Computed values

1. Sn4Ge6SiC [Cm]: r2SCAN+rVV10 (remark: doubtful: it includes the strain energy of another functional's geometry) energy of mixing from Sn2Ge3C and Sn2Ge3Si in the Imm2 structure 8.808 meV/atom